{"formula": "Tl2MnVCl6", "sg": "Fm-3m", "xc": "r2SCAN", "E_form [eV atom⁻¹]": -1.48}
{"formula": "Sc₃Co₂Si₃ (scandium cobalt silicide)", "sg": "#63", "xc": "r2SCAN", "E_form [eV atom⁻¹]": -0.80}
{"formula": "Na₂OsNbO₆ (sodium osmium niobium oxide)", "sg": "#12", "xc": "r2SCAN", "mean atomic volume [Å^3/atom]": 11.5}
{"formula": "C₂N₂S₄", "sg": "#5", "xc": "r2SCAN+D4", "calculated density [g/cm^3]": 1.69, "energy above the lowest-energy combination of other phases [meV atom⁻¹]": 431}